Calculated properties

According to ωB97X-D3(BJ), gaseous AgCl(CO) (name: carbonylchlorosilver) has an Ag Hirshfeld charge of 0.34 e, a Cl Hirshfeld charge of -0.43 e and a Hirshfeld charge of the carbonyl ligand of 0.09 e.

According to ωB97X-D3(BJ), gaseous Ag(PH3) (name: (phosphine)silver) has an Ag Hirshfeld charge of -0.13 e, a phosphine Hirshfeld charge of 0.14 e, a Hirshfeld spin density on Ag of 0.89 and a PH3 ligand spin population (Hirshfeld) of 0.11.

At the ωB97X-D3(BJ) level, gaseous AgCl(CO)⁺ (doublet, cation of: carbonylchlorosilver) shows an Ag Hirshfeld charge of 0.54 e, a Cl Hirshfeld charge of 0.25 e, a Hirshfeld charge of the carbonyl ligand of 0.21 e, a Hirshfeld spin density on Ag of 0.05, a Hirshfeld spin density on Cl of 0.94 and a Hirshfeld spin population of the CO ligand of 0.00.

According to ωB97X-D3(BJ), gaseous AgCl(PH3)⁻ (doublet, anion of: chloro(phosphine)silver) has an Ag Hirshfeld charge of -0.08 e, a Cl Hirshfeld charge of -0.60 e, a phosphine Hirshfeld charge of -0.32 e, a Hirshfeld spin density on Ag of 0.44, a Hirshfeld spin density on Cl of 0.04 and a PH3 ligand spin population (Hirshfeld) of 0.52.

According to ωB97X-D3(BJ), gaseous AgCl(N2)⁻ (doublet, in loosely held pieces, anion of: chloro(dinitrogen)silver) has an Ag Hirshfeld charge of -0.36 e, a Cl Hirshfeld charge of -0.60 e, a Hirshfeld spin density on Ag of 0.92 and a Hirshfeld spin density on Cl of 0.07.

At the ωB97X-D3(BJ) level, gaseous Ag(PMe3)⁺ (singlet, cation of: (trimethylphosphine)silver) shows an Ag Hirshfeld charge of 0.50 e and a Hirshfeld charge on the trimethylphosphine ligand of 0.50 e.

According to ωB97X-D3(BJ), gaseous AgCp (name: (cyclopentadienyl)silver) has an Ag Hirshfeld charge of 0.44 e and a Hirshfeld fragment charge of Cp of -0.44 e.

At the ωB97X-D3(BJ) level, gaseous Ag(allyl)⁻ (doublet, anion of: (allyl)silver) shows an Ag Hirshfeld charge of -0.41 e, a Hirshfeld charge of the allyl group of -0.59 e, a Hirshfeld spin density on Ag of 0.84 and a Hirshfeld spin population on the allyl ligand of 0.16.

At the ωB97X-D3(BJ) level, gaseous AgI⁺ (doublet, cation of: silver monoiodide) shows an Ag Hirshfeld charge of 0.64 e, an I Hirshfeld charge of 0.36 e, a Hirshfeld spin density on Ag of 0.04 and a Hirshfeld spin density on I of 0.96.

At the ωB97X-D3(BJ) level, gaseous Ag(PMe3)⁻ (singlet, in loosely held pieces, anion of: (trimethylphosphine)silver) shows an Ag Hirshfeld charge of -0.82 e.

According to ωB97X-D3(BJ), gaseous AgH⁻ (doublet, anion of: silver monohydride) has an Ag Hirshfeld charge of -0.70 e, a H Hirshfeld charge of -0.30 e, a Hirshfeld spin density on Ag of 0.90 and a Hirshfeld spin density on H of 0.10.

At the ωB97X-D3(BJ) level, gaseous AgCl(NH3) (name: amminechlorosilver) shows an Ag Hirshfeld charge of 0.23 e, a Cl Hirshfeld charge of -0.47 e and a Hirshfeld charge on the NH3 ligand of 0.23 e.

At the ωB97X-D3(BJ) level, gaseous Ag(CO)⁺ (singlet, cation of: carbonylsilver) shows an Ag Hirshfeld charge of 0.78 e and a Hirshfeld charge of the carbonyl ligand of 0.22 e.

According to ωB97X-D3(BJ), gaseous AgS⁺ (triplet, cation of: silver monosulfide) has an Ag Hirshfeld charge of 0.68 e, a S Hirshfeld charge of 0.33 e, a Hirshfeld spin density on Ag of 0.10 and a Hirshfeld spin density on S of 1.90.